Relaxed structures from a DFT study of GaAlAs2 (P-4m2) with Si on 3.12% of the As sites (6.8×10²⁰ cm⁻³); ordered alloy, periodic array of neutral dopants, at the undoped r2SCAN lattice

They can include metastable forms, forms that only their symmetry keeps from distorting, and reference structures, such as a clean host or a free molecule. Many lattices were held, and may come from another functional.

A doped cell (16 Al, 31 As, 16 Ga and 1 Si atoms), relaxed in r2SCAN on the undoped crystal's lattice:
64
Lattice="8.0284 8.0284 0 -8.0284 8.0284 0 0 8.0284 11.3381" pbc="T T T"
Ga -0.001 0.071 0.044
Ga 0.001 3.95 0.046
Ga -0.001 8.031 0
Ga 0 12.046 0.001
Si 0 2.01 1.427
As -4.014 6.024 1.418
As 0 6.021 1.405
As 4.014 6.025 1.42
As -4.008 10.04 1.423
As 0 10.038 1.42
As 4.008 10.039 1.423
As 0 14.057 1.404
Al -2 6.02 2.827
Al 2 6.02 2.827
Al -6.044 10.037 2.815
Al -2.004 10.037 2.832
Al 2.004 10.036 2.832
Al 6.044 10.037 2.814
Al -2 14.054 2.826
Al 2 14.053 2.826
As -2.007 8.028 4.244
As 2.006 8.028 4.245
As -6.014 12.043 4.247
As -2.006 12.045 4.243
As 2.006 12.044 4.243
As 6.013 12.043 4.247
As -2.015 16.058 4.246
As 2.015 16.057 4.246
Ga -0.001 4.019 5.656
Ga -4.013 8.027 5.669
Ga -0.001 8.033 5.67
Ga 4.013 8.027 5.669
Ga -4.012 12.05 5.669
Ga 0 12.045 5.668
Ga 4.012 12.049 5.669
Ga 0 16.058 5.657
As 0 6.023 7.089
As -4.013 10.037 7.087
As 0 10.04 7.095
As 4.013 10.038 7.087
As -4.014 14.053 7.093
As 0 14.052 7.09
As 4.014 14.052 7.093
As 0 18.067 7.083
Al -2.01 10.037 8.513
Al 2.009 10.037 8.513
Al -6.021 14.051 8.503
Al -2.007 14.051 8.504
Al 2.007 14.051 8.504
Al 6.021 14.052 8.503
Al -2.006 18.065 8.499
Al 2.007 18.065 8.499
As -1.996 12.05 9.915
As 1.998 12.05 9.915
As -6.031 16.051 9.914
As -2.008 16.059 9.915
As 2.007 16.059 9.914
As 6.031 16.052 9.914
As -2.007 20.071 9.914
As 2.007 20.07 9.914
Ga -4.005 12.042 11.332
Ga 4.007 12.044 11.334
Ga -4.023 16.064 11.334
Ga 4.022 16.064 11.333
